First-principles data

monoclinic NiMn₇O₁₆ (201) in P2/m, No. 10 by the study of adsorption in HSE06+D4 (starting from r2SCAN's structures) => NH₃ adsorption energy (HSE06+D4) -1.80 eV
orthorhombic NiPtSiP₂Se (010) in Pca2₁, No. 29, slab: large by the study of adsorption in HSE06+D4 (starting from r2SCAN+rVV10's structures) => NH₃ adsorption energy (HSE06+D4) -1.62 eV
orthorhombic CuFeS₂ (copper iron disulfide) in Pna2₁, No. 33, (100)-oriented surface, slab: large by the study of adsorption in HSE06+D4 (starting from r2SCAN's structures) => NH₃ adsorption energy (HSE06+D4) -1.50 eV
trigonal KNb₈O₁₄ (0001) in P3̄m1, No. 164 by the study of adsorption in HSE06+D4 (starting from r2SCAN's structures) => NH₃ adsorption energy (HSE06+D4) -1.34 eV
spinel magnesium gallium oxide (100) in Fd3̄m, No. 227 by the study of adsorption in HSE06+D4 (starting from r2SCAN's structures) => NH₃ adsorption energy (HSE06+D4) -0.84 eV